Computed values

Crystal  Symmetry  Case  Theory  Remark  Result
NpH3  P-3m1, trigonal  -  GAM  -  magnetic moment 0.00 Bohr magnetons per atom
ZnFeMnV  F-43m, cubic  -  PBEsol  doubtful  magnetic moment 0.48 Bohr magnetons per atom
Zn4Sr3Si2  C2/m, monoclinic  at a pressure of 1.5 GPa  r2SCAN  -  longest center-to-vertex distance in the Si coordination polyhedron 2.481 angstrom; volume strain εV -3.018 %
TaZrTiSe6  P3m1, trigonal  (0001) in-plane biaxial strain of +3%, no out-of-plane cell relaxation  rVV10  -  electronic density of states near the Fermi level (within about 0.2 eV) 0.462 states/eV per atom; ΔE vs. the undeformed cell 16.63 meV per atom; mean in-plane normal stress in the tension-positive convention 3.507 GPa
CuAu3  Pm-3m, cubic  -  r²SCAN+D3(BJ)  doubtful  electronic density of states near the Fermi level (within about 0.2 eV) 0.319 states/eV per atom
H4Pb2CuO4I2  P4mm, tetragonal  -  r2SCAN  -  average volume per atom 17.6 Å^3/atom
V2Nb2B3  C2/m, monoclinic  constrained to the Nb2V2C3 lattice  HSE12s+SOC  -  electronic density of states near the Fermi level (within about 0.2 eV) 0.265 states/eV per atom
AlGaTe2  Cm  -  HLE17  -  theoretical minimum direct band gap 1.613 eV
SnPb2SrTe3S  Pm, monoclinic  -  mTASK  -  me* 0.32 m_0
MnV  Imma, orthorhombic  -  PET-OMat-S (machine-learned potential)  -  GH 99.56 GPa; polycrystalline Young's modulus (Hill) 257.3 GPa; νH 0.292; longitudinal sound velocity vl (polycrystalline) 6.772 km/s; polycrystalline shear wave velocity 3.670 km/s; Debye temperature from elastic constants 534.1 K
Ga7P2AsSb4  R3m, rhombohedral  -  r2SCAN  -  average volume per atom 25.5 Å^3/atom
Nb5Sn  Cmmm  -  HSE06  -  Debye temperature from elastic constants 326.9 K